Simulation summary

crystal	space group	case	method	remark	result
amorphous InGaZnO4 (cooled at 270 K/ps)	-	O vacancy holding one H (charge 0; as H on metal; the missing O was bonded to 2 In and 1 Ga; nearest metals Ga at 1.7 Å, In at 2.3 Å, In at 3.3 Å, Ga at 3.5 Å and Zn at 3.7 Å)	DFT (r2SCAN)	not checked against measurements; a learned potential made the glass; this form is never the stable one in HSE06	standard deviation of the whole ESR pattern from In, Ga and H hyperfine splittings 729.2 mT; standard deviation of the whole ESR pattern from In, Ga and H hyperfine splittings (without the nucleus that adds most) 10.7 mT; participation ratio of the spin (as a share of a cell of about 170 atoms) 0.024
amorphous HfO2 with 6.7 OH per nm²	-	reaction C3H9Si* + H2O → C3H10OSi + H* at a full inhibitor layer of (diethylamino)trimethylsilane (bound by SiMe3(NEt2) + H* → SiC3H9* + C4H11N; 2.5 per nm²), 1.19 nm² cell, gas at 10 Pa	transition-state theory on optB88-vdW//r2SCAN+rVV10	r2SCAN+rVV10 missed its lab check on layers' densities and losses; one patch of a glass that a learned potential made; with estimated vibrations	log10 of the rate constant of the reaction from the adsorbed state in s⁻¹ (250 °C) -7.0
amorphous Al2O3 with 7.2 OH per nm²	-	Cl atom (bonded to 3 F) of intact adsorbed ClF3, coverage 0.90 per nm²	HSE06 ΔSCF on r2SCAN+rVV10 geometries	its lab check passed, but had no case like this; one small patch, and a learned potential made the glass; the surface is metastable, as it has a lower form; at best metastable, as a reacted form is lower; less sure, as electrons probably drifted into a level that the hole pulls down; functionals disagree widely	core-level Cl 2p3/2 binding energy (from the vacuum level of the adsorbate-free surface, calibrated to one measured line) 210.15 eV
wurtzite ZnO	P63mc	Bi on Zn's site	DFT (r2SCAN)	this charge state isn't settled	distance from the Bi atom to its nearest neighbour, O (charge +2) 2.11 Å; displacement of the Bi atom from the lattice site (charge +2) 0.01 Å
cyclo[CH2CH2CH2CHCH]* on Mo(111)	-	-	r2SCAN+rVV10//rev-vdW-DF2	the same calculation in rev-vdW-DF2 missed its lab check on binding energies	harmonic free energy of adsorption at 10 Pa (200 °C) -0.66 eV; harmonic free energy of adsorption at 10 Pa (300 °C) -0.38 eV; harmonic free energy of adsorption at 10 Pa (400 °C) -0.10 eV
r-TiO2 (rutile phase)	-	(110) film clamped to the lattice of RuO2, space group Cmm2, the ideal rutile cell's axes a ≤ b, single domain at 0 K and fixed strain	DFT-LDA	the same calculation in r2SCAN+rVV10 missed its lab check; the cell is polar, so this may be a frozen ferroelectric's response; undoped rutile TiO2 comes out much too soft	mean static permittivity 119; static permittivity normal to the film 159; static permittivity along a 126; static permittivity along b 126; static permittivity along c 104
Re3N	P-6m2	-	DFT (r2SCAN)	not checked against measurements	share of the Fermi surface area (open sheets) 89 %; share of the Fermi surface area (closed electron pockets) 11 %
Mg at the Σ11 (113)[1-10] STGB in fcc Ir	-	1.17 solute atoms/nm²	RPBE	the same calculation in r2SCAN missed its lab check	segregation energy from its most stable site in bulk Ir (negative if bound) (most stable site) -0.24 eV
TiB2	No. 191	cobalt diffusion via vacancies, substitutional on the Ti site, paired with V_Ti	DFT (r2SCAN)	this method missed its lab check; may not be converged with the cell's size	activation energy of diffusion at a fixed vacancy concentration 4.91 eV
Hf0.5Zr0.5O2 in the tetragonal P42/nmc phase with 6.25% titanium substitution on the cation sublattice	-	+3% biaxial strain relative to the polar phase's (111) plane, lowest-energy orientation for this phase, one Hf15Zr15Ti2O64 SQS cell	r2SCAN+rVV10	this method missed its lab check; the tetragonal cell is distorted, and is tetragonal only on average	mean static permittivity (at fixed strain) 49.0; static permittivity normal to the film (at fixed strain, with its fourfold axis at about 55° to the film's normal) 27.9; lowest principal static permittivity (at fixed strain) 18.0; middle principal static permittivity (at fixed strain) 31.2; highest principal static permittivity (at fixed strain) 97.7
atomic O on the Al-terminated Al3Ti(110) surface	-	the most weakly bound atom of an adsorbed layer of 5.7 O atoms/nm² (4 per cell), with the others left on the surface, most stable site	rev-vdW-DF2	metastable, as a structure with another adatom moved lies lower	height of O above the clean surface's top atoms 0.50 Å; distance from O to the nearest Al 1.80 Å; distance from O to the nearest other O of the layer 2.73 Å; Bader charge of O -1.73 e
amorphous In-Ga-Zn oxide (In:Ga:Zn = 3:1:1)	-	O atom (bonded to 4 In; 3.88 Å from the defect) at interstitial H (charge -1; as a hydroxyl; nearest metals Zn at 2.5 Å, Ga at 2.5 Å, Zn at 2.5 Å, In at 2.6 Å and In at 2.8 Å)	DFT (r2SCAN)	not checked against measurements; a learned potential made the glass; it may ionize in a larger cell; metals trap two of the electrons, and in HSE06 such forms are almost never as stable as charge +1; includes a lasting rearrangement of the glass; without the cell's charged background, about 0.2 eV higher per unit of positive charge; with the core hole its sign may differ	initial-state O 1s binding-energy shift (relative to its element's mean in the defect-free film) 0.29 eV; initial-state O 1s binding-energy shift (relative to the same atom without the defect) -0.10 eV
amorphous Ga-Zn oxide (Ga:Zn = 1:1)	-	Zn atom (neighbours O at 2.02, 2.02, 2.08, 2.10 and 2.12 Å; nearest metal Ga at 2.90 Å; 4.94 Å from the defect) at an O vacancy (charge +1; the missing O was bonded to 2 Ga and 1 Zn; nearest metals Ga at 1.6 Å, Ga at 1.8 Å, Zn at 2.5 Å, Ga at 3.0 Å and Zn at 3.3 Å)	HSE06 on r2SCAN geometries	a learned potential made the glass; this form is never the stable one in HSE06	net s spin on the atom (in its PAW sphere) 0.002 electrons; net p spin on the atom (in its PAW sphere) 0.002 electrons; net d spin on the atom (in its PAW sphere) 0.002 electrons
α-PbO2-type TiO2 with 1 Nd for Ti and 1 Ta for Ti in 8 formula units	-	lowest arrangement found, stress-free	DFT (PBEsol)	the same calculation in r2SCAN+rVV10 missed its lab check; functionals give different forms of the rutile cell; the α-PbO2-type cell is partly reconstructed; these methods wrongly put other TiO2 phases below rutile; the α-PbO2-type cell's phonons weren't tested	energy relative to the rutile phase -121.6 meV per formula unit
an isolated pair of neutral K and Re atoms	-	lowest electronic state found, classical scattering by the repulsive part of the potential, by centre-of-mass energy	scalar-relativistic LDA	not checked against measurements	momentum-transfer cross section (at 100 eV) 4.17 Å²; momentum-transfer cross section (at 300 eV) 2.62 Å²; momentum-transfer cross section (at 1000 eV) 1.44 Å²; momentum-transfer cross section (at 3000 eV) 0.750 Å²
α-cristobalite SiO2(101) with OSiMe3 and OH coverages of 2.4 and 2.4 nm⁻²	-	Ta atom (bonded to 5 Cl, and to O of the surface) of intact adsorbed TaCl5, at a coverage of 0.61/nm²	HSE06 ΔSCF on r2SCAN+rVV10 geometries	not checked against measurements; one of several forms of this termination; less sure, as electrons probably drifted into a level that the hole pulls down; less sure for a transition metal in a compound	core-level Ta 4f7/2 binding-energy shift (relative to Ta bonded to 5 Cl in gaseous TaCl5) -1.60 eV
rutile TiO2 with 4 interstitial H and 1 Ti vacancy in 8 formula units	-	lowest arrangement found, stress-free, space group P1, the ideal rutile cell's axes a ≤ b, single domain at 0 K and fixed strain	DFT (PBEsol)	the same calculation in r2SCAN+rVV10 missed its lab check; the cell is polar, so this may be a frozen ferroelectric's response; undoped rutile TiO2 comes out much too soft	permittivity between fields of ±1 MV/cm (along b) 90.7; polarization induced by 1 MV/cm (along b, in the stiffer sense) 6.47 μC/cm²; energy density stored at 1 MV/cm (along b, in the stiffer sense) 3.10 J/cm³; polarization induced by 1 MV/cm (along b, in the softer sense) 9.41 μC/cm²; energy density stored at 1 MV/cm (along b, in the softer sense) 5.13 J/cm³
the gas-phase reaction POCl3 → POCl2 + Cl	-	-	PBE0-D3(BJ)	-	P-Cl distance to the leaving ligand in the reactant 1.998 Å; total Wiberg-Mayer bond order to the leaving ligand 0.83; relaxed force constant of the bond that breaks 298 N/m; Bader charge on the leaving ligand in the reactant -0.58 e; electronic dissociation energy to unrelaxed fragments 363 kJ/mol
Zr7P4	No. 12	crystal structure from r²SCAN, cell edges b, c, a in order of increasing length	PBEsol + Boltzmann transport with a constant mean free path	not checked against measurements	transverse orbital magnetoresistance Δρ/ρ (averaged over three axes, with field times mean free path at 100 T nm) 4.4 %; transverse orbital magnetoresistance Δρ/ρ (averaged over three axes, with field times mean free path at 1000 T nm) 99 %; longitudinal orbital magnetoresistance Δρ/ρ (averaged over three axes, with field times mean free path at 100 T nm) 2.2 %; longitudinal orbital magnetoresistance Δρ/ρ (averaged over three axes, with field times mean free path at 1000 T nm) 33 %
one Re atom on suspended graphene bearing a triple-vacancy defect	-	-	RPBE on r2SCAN+rVV10 geometries	the same calculation in r2SCAN+rVV10 missed its lab check	energy relative to an adatom on the pristine sheet (at its deepest site) -8.62 eV; energy relative to an adatom on the pristine sheet (at the transition state for passing through) -8.23 eV
lone Nb atom on a substrate-free pristine 1H-MoSe2 single layer	-	-	HSE06+rVV10 on r2SCAN+rVV10 geometries	the same calculation in r2SCAN+rVV10 missed its lab check	energy relative to the free atom (at the transition state for passing through) -1.55 eV
Si(001)-2×1 with adsorbed H on all spectator sites	-	band of the Ge-H stretch of GeH2 bonded to two Si (the higher in wavenumber of 2 such; one mode per cell) at the reacting site before the step Cl* + H* → HCl(g) (with both atoms from the first of two neighbouring top atoms that aren't dimerised (SiH-Cl and GeH-H); each site atom also has an outer H), cell area 2.4 nm²	r2SCAN+rVV10	not checked against measurements; this method's intensities are noisy on Si and Ge, and weak ones by twofold or more	infrared intensity (per cell, field normal to the surface) 5.9 km/mol
non-polar orthorhombic (Pbcn) HfO2 with Al on 6.25% of the cation sites, Ce on 3.12% of the cation sites and compensating vacancies on 1.56% of the O sites	-	stress-free, one quasi-random Hf29Al2CeO63 cell	r2SCAN+rVV10	-	effective coordination number of O 2.9; mean bond length of O 2.070 Å
amorphous oxide of In and Zn in the atomic ratio 1:1	-	Zn atom (bonded to 4 O; 3.40 Å from the defect) at an O vacancy (charge 0; the missing O was bonded to 3 In and 1 Zn; nearest metals In at 2.0 Å, In at 2.4 Å, Zn at 2.6 Å, In at 2.8 Å and Zn at 3.4 Å)	DFT (r2SCAN)	such values missed their lab check; a learned potential made the glass	quadrupole coupling C_Q of ⁶⁷Zn -15.8 MHz; field-gradient asymmetry η 0.70